formula; case; functional; remark; E_seg(9→1), top layer, negative = favourable [eV]; E_seg, 9th → 2nd layer (negative if favorable) [eV]; ΔE_seg (L9 → L3, trough site between dimer rows), <0 favourable [eV]; segregation energy from the ninth to the third atomic layer (under a dimer row), negative if favourable [eV]; layer-9-to-layer-4 segregation energy, inter-row position, negative values favour segregation [eV]; segregation energy from layer 9 to layer 4 (beneath a dimer row), negative if favorable [eV]
H-terminated Si(001)-(2×1); neutral Ge atom on Si's site, surface cell area 2.36 nm²; RPBE//r2SCAN+rVV10; r2SCAN+rVV10 missed its lab check; 0.07; -0.02; -0.04; 0.03; -0.04; 0.04
Si(001)-(2×1)-H surface with the in-plane lattice strained −3.0% from its unstrained value; neutral C atom on Si's site, surface cell area 2.22 nm²; r2SCAN+rVV10; this method missed its lab check; -0.75; -0.56; 0.32; -0.56; 0.23; -0.42